How well do first-principles methods describe A15 Ta3Ge (Pm-3n)?

Band gap: calculated: PW91 0.00 eV; DFT-r2SCAN 0.00 eV; AM05 0.00 eV; rSCAN 0.00 eV; WC 0.00 eV; MS-B86bl 0.00 eV; SCAN+rVV10 0.00 eV; DFT-PBE 0.00 eV; DFT (LDA) 0.00 eV; DFT-PBEsol 0.00 eV; rev-vdW-DF2 0.00 eV; r2SCAN+rVV10 0.00 eV; DFT-HSE06 0.00 eV; revTPSS 0.00 eV | lab: 0 eV (A15 (Cr3Si type), a metal, no gap)